Q: What does HISS give for In-site Mg with added H close to the a-HfO$_{2}$/a-In$_{2}$O$_{3}$ interface (3.0 Å into the amorphous In2O3 from interface 1) (remark: one site in one model; a metastable level in HSE06; the same calculation in HSE06 missed its lab check)?
A: The ε(+1/0) − E$_{VBM}$, a-In$_{2}$O$_{3}$ is 1.46 eV.